{"compound": "Ge₆SSe₃Te₂", "space_group": "P3m1", "system": "neutral antisite S on the Se sublattice (site 2 of 3), 36 atoms per supercell", "method": "DFT-PBEsol", "computed maximum gap around the Fermi energy [eV]": 0.376, "computed ε(lowest unoccupied) − ε(highest occupied) [eV]": 0.376}
{"compound": "LaRhNiSnAs", "space_group": "P4/nmm", "system": "(100) facet, t_film = 8.6 Å", "method": "r2SCAN+rVV10", "specific surface energy [J/m^2]": 1.24}
{"compound": "TiRhCu₂", "space_group": "P4/mmm", "system": "neutral Cu vacancy, supercell size: 32 atoms, reference: pure elements", "method": "DFT-r2SCAN", "defect formation energy [eV]": 1.07}
{"compound": "SrPb₄SeS₄", "space_group": "Imm2", "method": "DFT-HSE06", "volume per atom [Å3/atom]": 27.3}
{"compound": "Y₂PdGe", "space_group": "Amm2", "system": "(010) facet, t_film = 11.6 Å", "method": "HSE12", "remark": "doubtful: it includes the strain energy of another functional's geometry", "specific surface energy [J/m^2]": 1.44}
{"compound": "cinnabar-type mercuric selenide", "system": "Si-on-Se substitution, sublattice concentration 1/12", "method": "r2SCAN+D3(BJ)-ATM", "remark": "doubtful: it includes the strain energy of another functional's geometry", "substitution energy [eV]": 2.46}
{"compound": "cubic Laves phase ScCo₂", "system": "neutral antisite Sc on the Co sublattice, 24 atoms per supercell", "method": "DFT-PBEsol", "density of states within about 0.4 eV of the Fermi energy [states/eV per atom]": 1.152, "spin polarisation of the electronic states near the Fermi level [%]": -29.53, "net μ_spin per cell [Bohr magnetons]": 9.075, "maximum local spin moment [Bohr magnetons]": 0.898}
{"compound": "Sc5SbBi4", "space_group": "Immm", "system": "neutral Sc vacancy (site 1 of 3), 30-atom cell", "method": "OFR2", "density of states within about 0.4 eV of the Fermi energy [states/eV per atom]": 0.316}
{"compound": "MgFeC2O6", "space_group": "R-3", "system": "Al substituting for Fe, 1 in 4", "method": "DFT-PBEsol", "density of states within about 0.4 eV of the Fermi energy [states/eV per atom]": 0.260, "spin polarisation of the electronic states near the Fermi level [%]": -99.99, "net μ_spin per cell [Bohr magnetons]": 11, "maximum local spin moment [Bohr magnetons]": 3.251}
{"compound": "Cu₂SiSe₃", "space_group": "Cmc2₁", "system": "(100) facet, t_film = 17.2 Å", "method": "DFT-HSE06", "average distance from each atom to its closest neighbor [angstrom]": 2.307, "film thickness t from the outermost nuclear positions [angstrom]": 15.55, "minimum distance between any two atoms [angstrom]": 2.226}
{"compound": "In₄NP₃", "space_group": "Pmm2", "system": "neutral antisite N on the P sublattice (site 2 of 2), 32 atoms per supercell", "method": "DFT-r2SCAN", "average displacement of first-nearest-neighbor atoms away from the defect site [angstrom]": -0.297, "largest host-atom relaxation distance [angstrom]": 0.315}
{"compound": "La₈Al₂Sb₂Se₃S", "space_group": "C2/m", "method": "DFT-PBEsol", "density of states within about 0.4 eV of the Fermi energy [states/eV per atom]": 0.600, "mixing enthalpy with respect to P2/m La₄AlSbSe₂ and P2/m La₄AlSbS₂ [meV per atom]": 2.096}
{"compound": "Ba₂La₄As₃N₂", "space_group": "I4/mmm", "system": "(101) facet, t_film = 14.3 Å", "method": "DFT-PBEsol", "work function φ [eV]": 1.90}
{"compound": "Fe5Ag4Ni", "space_group": "Pmmm", "method": "HISS", "magnetic moment per atom [μB per atom]": 1.67}
{"compound": "Cu₄As", "space_group": "I4/m", "system": "(110) facet, t_film = 4.1 Å", "method": "WC", "remark": "doubtful: it includes the strain energy of another functional's geometry", "specific surface energy [J/m^2]": 1.76}
{"compound": "CePtZn", "space_group": "Pnma", "method": "DFT-PBEsol", "volume per atom [Å3/atom]": 19.4}
{"compound": "InAlPSb", "space_group": "R3m", "system": "(11-20) surface, 4.2 Å film", "method": "DFT-PBEsol", "conduction band minimum below the vacuum level [eV]": 3.73}
{"compound": "LaAuSi", "space_group": "P63/mmc", "system": "neutral La interstitial, 24-atom cell, from the pure elements", "method": "vdW-DF-cx", "remark": "doubtful: it includes the strain energy of another functional's geometry", "defect formation energy [eV]": 1.69}
{"compound": "KRbPt2F12", "space_group": "R-3m", "method": "DFT-PBEsol", "heat of formation [eV/atom]": -1.76}
{"compound": "MnNi₂S₆", "space_group": "C2/m", "system": "nanosheet, 1L nanosheet", "method": "MS1", "remark": "doubtful: it includes the strain energy of another functional's geometry", "heat of formation [eV/atom]": -0.41}
{"compound": "Cu7Ge", "space_group": "Fm-3m", "system": "Sb substituting for Ge, 1 in 4", "method": "DFT-HSE06", "remark": "doubtful: it includes the strain energy of another functional's geometry", "substitution energy [eV]": 0.20}
{"compound": "Li₂IrCl₆ (lithium hexachloroiridate(IV))", "space_group": "R3̄", "system": "nanosheet, 1L nanosheet", "method": "rVV10", "energy of cleavage [J/m^2]": 0.28}
{"compound": "LaYBiSc₃O₉", "space_group": "Cm", "method": "DFT-PBEsol", "computed VBM–CBM gap [eV]": 3.17}
{"compound": "PtNiCu₆", "space_group": "C2/m", "system": "neutral antisite Ni on the Pt sublattice, 32 atoms per supercell", "method": "DFT-HSE06", "density of states within about 0.4 eV of the Fermi energy [states/eV per atom]": 0.272}